Simulation summary

1. Zr2Ni (101) surface in I4/mcm, 6.0 Å thin film: DFT-PBE density of states within about 0.2 eV of the Fermi level 1.189 states/eV per atom
2. MnCo2Ni (110) surface in Pmm2, 8.2 Å thin film: r2SCAN+rVV10 density of states within about 0.2 eV of the Fermi level 0.794 states/eV per atom, spin polarisation near the Fermi level -60.70 %, largest spin moment on one atom 3.813 μB
3. L12 MnNi3 in Pm-3m, (111) surface, 4.0 Å film: DFT-PBEsol density of states within about 0.2 eV of the Fermi level 1.184 states/eV per atom, spin polarisation near the Fermi level -49.20 %, largest spin moment on one atom 3.562 μB
4. CaAu2Cd, (110)-oriented film, t ≈ 7 Å, outermost Ca atoms replaced with Ag: WC (remark: doubtful) density of states within about 0.2 eV of the Fermi level 0.412 states/eV per atom
5. Ag2CuSn (100) surface in Pmn21, 6.9 Å thin film: DFT (LDA) density of states within about 0.2 eV of the Fermi level 0.325 states/eV per atom
6. LiAg (001) surface in I41/amd, 9.1 Å thin film: DFT-PBE (remark: doubtful) density of states within about 0.2 eV of the Fermi level 0.267 states/eV per atom
7. Li in Fm-3m, (001) surface, 10.8 Å film: DFT (LDA) density of states within about 0.2 eV of the Fermi level 0.440 states/eV per atom
8. ScAu2, (001)-oriented film, t ≈ 13 Å, outermost Au atoms replaced with Cu: LDA (VWN) (remark: doubtful) density of states within about 0.2 eV of the Fermi level 0.681 states/eV per atom
9. TaNb in Cmme, (010) surface, 4.7 Å film: PW91 density of states within about 0.2 eV of the Fermi level 1.423 states/eV per atom
10. Ni3Al4 in C2/m: AM05 density of states within about 0.2 eV of the Fermi level 0.507 states/eV per atom
11. alpha-Ga (001) surface, 9.0 Å thin film: DFT-PBEsol density of states within about 0.2 eV of the Fermi level 0.280 states/eV per atom
12. WMoSi4 (001) surface in I41/amd, 7.8 Å thin film: DFT-r2SCAN density of states within about 0.2 eV of the Fermi level 0.357 states/eV per atom
13. rock-salt InN in Fm-3m, (110) surface, 6.7 Å film: DFT (LDA) density of states within about 0.2 eV of the Fermi level 0.199 states/eV per atom
14. MoGeSi (110) surface in I4mm, 6.9 Å thin film: PBE+D2 density of states within about 0.2 eV of the Fermi level 0.708 states/eV per atom
15. bcc Fe in Im-3m, (001) surface, 12.6 Å film: DFT-PBEsol density of states within about 0.2 eV of the Fermi level 1.186 states/eV per atom, spin polarisation near the Fermi level -2.10 %, largest spin moment on one atom 2.868 μB
16. TaW, (010)-oriented film, around 9 Å thick, {110} surface in the parent cubic setting: DFT-PBEsol density of states within about 0.2 eV of the Fermi level 0.793 states/eV per atom
17. CSi7 (010) surface in Cm, 7.3 Å thin film: PW91 density of states within about 0.2 eV of the Fermi level 0.206 states/eV per atom
18. RuCoSi2 (100) surface in P21, 4.6 Å thin film: DFT (LDA) density of states within about 0.2 eV of the Fermi level 0.999 states/eV per atom, largest spin moment on one atom 0.000 μB
19. NiSi (001) surface in Pmmn, 18.7 Å thin film: DFT (LDA) density of states within about 0.2 eV of the Fermi level 0.358 states/eV per atom
20. hcp In: DFT (LDA) density of states within about 0.2 eV of the Fermi level 0.464 states/eV per atom, mean Fermi velocity 13.08 10⁵ m/s
21. rock-salt YBi (110) surface in Fm-3m, 13.2 Å thin film: DFT (LDA) density of states within about 0.2 eV of the Fermi level 0.275 states/eV per atom
22. Mn2Au5 (100) surface in C2/m, 13.5 Å thin film: DFT (LDA) density of states within about 0.2 eV of the Fermi level 0.420 states/eV per atom, spin polarisation near the Fermi level -30.62 %, largest spin moment on one atom 4.105 μB
23. TiSi2, (001)-oriented film, t ≈ 11 Å, outermost Ti atoms replaced with Zr: DFT (LDA) density of states within about 0.2 eV of the Fermi level 0.475 states/eV per atom
24. Hf2NbN3 (001) surface in Immm, 4.7 Å thin film: DFT-PBE density of states within about 0.2 eV of the Fermi level 0.701 states/eV per atom